{"compound": "In-Ga-Zn oxide (amorphous, 10:1:1 metal atomic ratio)", "system": "In atom (bonded to 5 O at 2.06 to 2.17 Å), pristine, quenched model 1", "method": "HSE06 on r2SCAN geometries", "remark": "such values missed their lab check, which had only other elements; a learned potential made the glass", "¹¹⁵In quadrupolar coupling constant C_Q [MHz]": -159}
{"compound": "low-density a-InGaZnO4 (ρ = 4.75 g/cm³)", "system": "In atom (bonded to 5 O and 1 H; to 6 O without the defect; 2.28 Å from the defect) at an O vacancy holding one H (charge +1; as H on metal; the missing O was bonded to 2 In and 1 Ga; nearest metals Ga at 1.8 Å, In at 2.3 Å, In at 2.4 Å, Ga at 3.3 Å and Zn at 3.4 Å)", "method": "r²SCAN", "remark": "such values missed their lab check, which had only other elements; a learned potential made the glass; the sign means little, as η is near 1", "¹¹⁵In quadrupolar coupling constant C_Q [MHz]": -164, "η_Q": 0.94}
{"compound": "In-Ga-Zn oxide (amorphous, 3:1:1 metal atomic ratio)", "system": "In atom (bonded to 5 O; 3.28 Å from the defect) at an O vacancy (charge +2; the missing O was bonded to 3 In; nearest metals In at 2.1 Å, In at 2.2 Å, In at 2.3 Å, In at 3.2 Å and In at 3.3 Å)", "method": "HSE06 on r2SCAN geometries", "remark": "such values missed their lab check, which had only other elements; a learned potential made the glass", "¹¹⁵In quadrupolar coupling constant C_Q [MHz]": -152}
{"compound": "In-Ga-Zn oxide (amorphous, 5:1:3 metal atomic ratio)", "system": "In atom (bonded to 6 O; 3.58 Å from the defect) at an O vacancy (charge 0; the missing O was bonded to 2 In, 1 Ga and 1 Zn; nearest metals Ga at 1.8 Å, In at 2.1 Å, In at 2.1 Å, Zn at 2.5 Å and Ga at 3.5 Å)", "method": "r²SCAN", "remark": "such values missed their lab check, which had only other elements; a learned potential made the glass; the sign means little, as η is near 1", "¹¹⁵In quadrupolar coupling constant C_Q [MHz]": -73, "η_Q": 0.91}
{"compound": "In-Ga-O in the amorphous phase (In:Ga at. ratio 2:1)", "system": "In atom (bonded to 6 O at 2.11 to 2.49 Å), pristine, quenched model 1", "method": "HSE06 on r2SCAN geometries", "remark": "such values missed their lab check, which had only other elements; a learned potential made the glass; the sign means little, as η is near 1", "¹¹⁵In quadrupolar coupling constant C_Q [MHz]": -202}
{"compound": "amorphous In2O3", "system": "In atom (bonded to 6 O; 2.72 Å from the defect) at interstitial H (charge -1; as a hydroxyl; nearest metals In at 2.6 Å, In at 2.7 Å, In at 3.0 Å, In at 3.2 Å and In at 3.2 Å)", "method": "HSE06 on r2SCAN geometries", "remark": "such values missed their lab check, which had only other elements; a learned potential made the glass; it may ionize in a larger cell; metals trap two of the electrons, and in HSE06 such forms are almost never as stable as charge +1; includes a lasting rearrangement of the glass", "¹¹⁵In quadrupolar coupling constant C_Q [MHz]": 274}
{"compound": "In-Ga-Zn oxide (amorphous, 1:1:2 metal atomic ratio)", "system": "In atom (bonded to 6 O; 3.49 Å from the defect) at an O vacancy (charge +2; the missing O was bonded to 2 Ga and 1 Zn; nearest metals Ga at 1.7 Å, Zn at 1.9 Å, Ga at 1.9 Å, Zn at 3.3 Å and In at 3.3 Å)", "method": "HSE06 on r2SCAN geometries", "remark": "such values missed their lab check, which had only other elements; a learned potential made the glass; the structure isn't a minimum in HSE06; includes a lasting rearrangement of the glass", "¹¹⁵In quadrupolar coupling constant C_Q [MHz]": 142}
{"compound": "In-Ga-Zn oxide (amorphous, 3:2:1 metal atomic ratio)", "system": "In atom (bonded to 6 O; 3.05 Å from the defect) at an O vacancy holding one H (charge -1; as H on metal; the missing O was bonded to 2 In and 2 Ga; nearest metals In at 2.0 Å, In at 2.3 Å, Ga at 2.3 Å, Ga at 2.3 Å and In at 2.9 Å)", "method": "r²SCAN", "remark": "such values missed their lab check, which had only other elements; a learned potential made the glass; it may ionize in a larger cell; metals trap two of the electrons, and in HSE06 such forms are almost never as stable as charge +1", "¹¹⁵In quadrupolar coupling constant C_Q [MHz]": -307, "η_Q": 0.85}
{"compound": "amorphous In-Zn oxide (In:Zn = 2:1)", "system": "In atom (bonded to 6 O at 2.11 to 2.27 Å), defect-free, quenched sample 1", "method": "r²SCAN", "remark": "such values missed their lab check, which had only other elements; a learned potential made the glass", "¹¹⁵In quadrupolar coupling constant C_Q [MHz]": 191, "η_Q": 0.58}
{"compound": "In-Ga-Zn oxide (amorphous, 2:1:1 metal atomic ratio)", "system": "In atom (bonded to 6 O; 2.61 Å from the defect) at interstitial H (charge +1; as a hydroxyl; nearest metals In at 2.6 Å, Ga at 2.6 Å, In at 2.6 Å, Ga at 2.6 Å and In at 2.9 Å)", "method": "r²SCAN", "remark": "such values missed their lab check, which had only other elements; a learned potential made the glass; includes a lasting rearrangement of the glass", "¹¹⁵In quadrupolar coupling constant C_Q [MHz]": -108, "η_Q": 0.76}
{"compound": "amorphous In-Ga-Zn oxide (In:Ga:Zn = 3:1:2)", "system": "In atom (bonded to 5 O; to 6 O without the defect; 2.95 Å from the defect) at interstitial H (charge -1; as a hydroxyl; nearest metals In at 2.3 Å, In at 2.4 Å, In at 2.4 Å, In at 2.8 Å and In at 2.9 Å)", "method": "HSE06 on r2SCAN geometries", "remark": "such values missed their lab check, which had only other elements; a learned potential made the glass; it may ionize in a larger cell; metals trap two of the electrons, and in HSE06 such forms are almost never as stable as charge +1", "¹¹⁵In quadrupolar coupling constant C_Q [MHz]": 282}
{"compound": "In-Ga-Zn oxide (amorphous, 1:1:4 metal atomic ratio)", "system": "In atom (with a share of the trapped electrons; neighbours O at 2.07, 2.09 and 2.27 Å; nearest metal Zn at 2.45 Å; 4.27 Å from the defect) at interstitial H (charge -1; as a hydroxyl; nearest metals Ga at 2.5 Å, Zn at 2.6 Å, Zn at 2.6 Å, In at 2.6 Å and Zn at 2.7 Å)", "method": "HSE06 on r2SCAN geometries", "remark": "such values missed their lab check, which had only other elements; a learned potential made the glass; it may ionize in a larger cell; metals trap two of the electrons, and in HSE06 such forms are almost never as stable as charge +1", "¹¹⁵In quadrupolar coupling constant C_Q [MHz]": -500, "η_Q": 0.66}
{"compound": "In-Ga-O in the amorphous phase (In:Ga at. ratio 1:2)", "system": "In atom (with a share of the trapped electrons; neighbours O at 2.14, 2.18, 2.19, 2.22 and 2.38 Å; nearest metal Ga at 2.68 Å; 1.9 Å from the defect) at an O vacancy (charge 0; the missing O was bonded to 2 In and 2 Ga; nearest metals Ga at 1.5 Å, In at 1.9 Å, In at 2.3 Å, Ga at 2.5 Å and Ga at 3.4 Å)", "method": "HSE06 on r2SCAN geometries", "remark": "such values missed their lab check, which had only other elements; a learned potential made the glass", "¹¹⁵In quadrupolar coupling constant C_Q [MHz]": -280, "η_Q": 0.51}
{"compound": "In-Zn-O in the amorphous phase (In:Zn at. ratio 5:1)", "system": "In atom (bonded to 5 O; to 6 O without the defect; 2.71 Å from the defect) at an O vacancy holding two H (charge +2; as one H on metal and a hydroxyl; the missing O was bonded to 4 In and 1 Zn; nearest metals Zn at 2.0 Å, In at 2.3 Å, In at 2.6 Å, In at 2.7 Å and In at 2.8 Å)", "method": "HSE06 on r2SCAN geometries", "remark": "such values missed their lab check, which had only other elements; a learned potential made the glass; the sign means little, as η is near 1", "¹¹⁵In quadrupolar coupling constant C_Q [MHz]": -155}
{"compound": "amorphous In-Ga-Zn oxide (In:Ga:Zn = 2:1:2)", "system": "In atom (neighbours O at 2.05, 2.11, 2.16 and 2.19 Å; H at 1.87 Å; nearest metal Zn at 3.07 Å; 1.87 Å from the defect) at an O vacancy holding two H (charge 0; as two H on metals; the missing O was bonded to 3 In and 1 Ga; nearest metals Ga at 1.9 Å, In at 2.3 Å, In at 2.6 Å, In at 2.6 Å and Ga at 3.3 Å)", "method": "r²SCAN", "remark": "such values missed their lab check, which had only other elements; a learned potential made the glass", "¹¹⁵In quadrupolar coupling constant C_Q [MHz]": 228, "η_Q": 0.57}
{"compound": "In-Ga-O in the amorphous phase (In:Ga at. ratio 3:1)", "system": "In atom (with a share of the trapped electrons; neighbours O at 2.12, 2.22, 2.24, 2.27 and 2.61 Å; nearest metal In at 2.79 Å; 5.37 Å from the defect) at an O vacancy holding one H (charge -1; as H on metal; the missing O was bonded to 3 In and 1 Ga; nearest metals Ga at 1.6 Å, In at 2.3 Å, In at 2.6 Å, In at 3.0 Å and In at 3.6 Å)", "method": "LAK on r2SCAN geometries", "remark": "such values missed their lab check, which had only other elements; a learned potential made the glass; it may ionize in a larger cell; metals trap two of the electrons, and in HSE06 such forms are almost never as stable as charge +1", "¹¹⁵In quadrupolar coupling constant C_Q [MHz]": -150, "η_Q": 0.63}
{"compound": "amorphous In-Ga-Zn oxide (In:Ga:Zn = 4:2:3)", "system": "In atom (bonded to 5 O; to 6 O without the defect; 3.99 Å from the defect) at an O vacancy (charge +2; the missing O was bonded to 1 In, 2 Ga and 1 Zn; nearest metals In at 2.2 Å, Ga at 2.2 Å, Ga at 2.4 Å, Zn at 3.1 Å and Ga at 3.2 Å)", "method": "r²SCAN", "remark": "such values missed their lab check, which had only other elements; a learned potential made the glass; the structure isn't a minimum in HSE06", "¹¹⁵In quadrupolar coupling constant C_Q [MHz]": -264, "η_Q": 0.75}
{"compound": "In-Ga-Zn oxide (amorphous, 2:2:1 metal atomic ratio)", "system": "In atom (bonded to 6 O at 2.12 to 2.63 Å), pristine, quenched model 4", "method": "r²SCAN", "remark": "such values missed their lab check, which had only other elements; a learned potential made the glass", "¹¹⁵In quadrupolar coupling constant C_Q [MHz]": 286, "η_Q": 0.41}